First-principles data

Pt$_4$BaSi$_4$, (100) thin film, film thickness ~13 Å, plane indexed on the ordered lattice, Ir replacing the outermost Pt atoms
functional: LDA
remark: doubtful
work function φ: 3.94 eV